First-principles data

| crystal | space group | system | theory | result |
|---|---|---|---|---|
| titanium tin antimonide (Ti2SnSb3) | Cmcm | - | r2SCAN | volume 21.7 Å³ per atom |
| potassium platinum arsenide (KPt4As) | Cmcm | - | r2SCAN | volume 20.0 Å³ per atom |
| CaTe2O5 | P21/c | - | HSE06 | calculated band gap 4.72 eV |
| SbOCl5 | R3 | - | r2SCAN+D3 | density 2.66 g/cm³ |
| thallium calcium iodide (TlCaI3) | Cmcm | gap: HSE06, wavelength: 589, thickness: 500 | r2SCAN+rVV10 with independent particles and HSE06's gap, at 589 nm | refractive index at 589 nm, if that lies below the direct gap 2.23; birefringence at 589 nm, if that lies below the direct gap 0.025 |
| lithium cobalt tungsten chloride (LiCoWCl6) | P321 | - | r2SCAN+U+rVV10 | volume 20.9 Å³ per atom |
| manganese(II) fluoride | Pbcn | - | r2SCAN+rVV10 | net moment 0.00 μB per atom |
| hafnium osmium silicide (HfOsSi) | P4/nmm | - | r2SCAN | volume 16.8 Å³ per atom |
| BaRuH8 | I-4m2 | - | r2SCAN | volume 10.4 Å³ per atom |
| vanadium(II) fluoride | P312 | - | r2SCAN+rVV10 | net moment 0.33 μB per atom |
| intermetallic NaPt3Pb2 | P63/mmc | - | r2SCAN+rVV10 | volume 21.8 Å³ per atom |
| LuPbO2F | Pnma | compare: mixture | PBEsol against the same mixture | energy in PBEsol above the mixture of its competing phases 37 meV per atom |